First-principles data

crystal; space group; method; remark; formation enthalpy [eV/atom]
AgCu2Al; P4/mmm, no. 123; r²SCAN; -; -0.07
MgMnPd4Au2N2; I4/mmm, no. 139; PBEsol; not the ground state; -0.16
Mg6RhAg; I4/mmm; r2SCAN+rVV10; doubtful: it includes the strain energy of another functional's geometry; -0.20
Rb2NbSeBr3F2; Fmm2, no. 42; r²SCAN; -; -2.11
Cu2HgGeSe2Te2; Fmm2, no. 42; r²SCAN; -; -0.21
PtNiSi4; R-3m, no. 166; LDA; -; -0.45
BaSrAg4; Immm, no. 71; LDA; doubtful: it includes the strain energy of another functional's geometry; -0.21
MoWAu8; Cmmm; PET-MAD-S 1.6 (machine-learned potential); -; 0.16
Sr2CaCu; P4mm; r2SCAN+rVV10; -; 0.06
Ta3ZrTi2N6; P4/mmm, no. 123; PBEsol; -; -1.50
AuGa2AlAs4; I-42m, no. 121; PBEsol; -; -0.13
CaAg2O4; I41/a, no. 88; SevenNet-l3i5 (machine-learned potential); -; -0.94
Ge5SSe3Te; I4mm, no. 107; HSE06; -; -0.11
ZrHfCN; I-4m2; mBEEF; -; -1.50
NbRu2RhAl2; P4mm, no. 99; WC; -; -0.65
Hf2Cr3Mn; R-3m, no. 166; MACE-MPA-0 (machine-learned potential); -; -0.16
Na2YAgI6; R3, no. 146; LDA; -; -1.42
HfPtCuZn; F-43m; GAM; -; -0.42
K2YO6Br; Fm-3m, no. 225; SCAN+rVV10; -; -1.55
Mg2LuNbO6; R3, no. 146; r²SCAN; -; -3.19
BaPt3Ge2; P6/mmm, no. 191; r²SCAN; -; -0.68
PN2Cl5; P1, no. 1; r2SCAN+D3(BJ); -; -0.58
CsKS; P42/mmc, no. 131; PBEsol+D3(BJ); -; -1.16
In3Al2As2Bi3; Imm2; LDA; -; -0.07
Pb2GeSSe5; P3m1, no. 156; r2SCAN-L; doubtful: it includes the strain energy of another functional's geometry; -0.07
Sn2AsTe; R-3m, no. 166; PBEsol; -; -0.17
MgZn3SSe3; Cm; r²SCAN; -; -1.03
MgHfGa6; P4/mmm, no. 123; r²SCAN; -; -0.19
InGa3N2As2; P3m1, no. 156; revTPSS; doubtful: it includes the strain energy of another functional's geometry; 0.04
IrPO4; I41md, no. 109; PBEsol; -; -1.23
Cd2GeSiP4; I-4, no. 82; r2SCAN+SOC; -; -0.23
Zr2PtSi2; Immm, no. 71; mBEEF; doubtful: it includes the strain energy of another functional's geometry; -1.09